First-principles data

r2SCAN meta-GGA run on bromellite (beryllium oxide), diffusion of Be-site Ga via Be vacancies, path: the lowest for long-range travel within one plane, charge -1 (remark: a rival form or path lies close; not checked against measurements) finished: energy barrier to migration with the cell volume changed hydrostatically by -1.5% = 1.896 eV, energy barrier to migration with the cell volume changed hydrostatically by +1.5% = 1.786 eV, E_m at -2% biaxial (001) in-plane strain = 1.780 eV, E_m at +2% biaxial (001) in-plane strain = 1.845 eV, diffusion barrier for the most favourable orientation under uniaxial [100] loading, strain -1% = 1.826 eV, diffusion barrier for the most favourable orientation under uniaxial [100] loading, strain +1% = 1.840 eV
r2SCAN meta-GGA run on ZnSe (zinc selenide), F hopping between interstitial positions, path: the lowest for long-range travel, charge -1 (remark: not checked against measurements) finished: energy barrier to migration with the cell volume changed hydrostatically by -1.5% = 1.245 eV, energy barrier to migration with the cell volume changed hydrostatically by +1.5% = 1.263 eV, migration energy at -2% biaxial strain in the (001) plane for the most favorable orientation = 1.174 eV, migration energy at +2% biaxial strain in the (001) plane for the most favorable orientation = 1.164 eV, diffusion barrier for the most favourable orientation under uniaxial [110] loading, strain -1% = 1.228 eV, diffusion barrier for the most favourable orientation under uniaxial [110] loading, strain +1% = 1.192 eV